crystal, space group, system, functional, remark, m_e* [m_0], measured
ordered Mg0.5Hg0.5S, P3m1, -, r²SCAN, -, 0.15, -
C6H18I2N2Pd, C2/m, -, rVV10, doubtful, 0.48, -
Al3ScBN5, R3m, -, GGA-PBEsol, doubtful, 0.90, -
NbLiO2, P63/mmc, +3% uniaxial strain along [1-100], mTASK, -, 1.11, -
HgMg5STe5, Pmm2, -, r²SCAN, -, 0.21, -
AgTlSiSe4, I-4, -, HSE, -, 0.20, -
C4H2N10O7, Pc, at 1.5 GPa, rVV10, doubtful, 5.34, -
NbAg3S2Se2, Cmm2, -, MN12-L, -, 0.67, -
BP, P63/mmc, -0.75% biaxial strain in the (0001) plane, rev-vdW-DF2, -, 0.48, "unstrained BP (zincblende, F-43m): electron mass = 0.67 m_e (300 K)"
TiAl2BaO6, P4/mmm, -, TASK, -, 1.26, -
C6H8FNTe2, P41, -, r2SCAN+D3(BJ), doubtful, 1.74, -
titanite-type CaGe2O5, C2/c, -, GGA-PBEsol, -, 0.34, -